DFT results

[ωB97M-V/SMD//B3LYP-D4 with no outer waters] [Zn(NH3)5]²⁺ in aqueous solution, trig. bipyramidal, 2S + 1 = 1: lowest Wiberg bond order from Zn to ammonia = 0.12, highest Wiberg bond order from Zn to ammonia = 0.16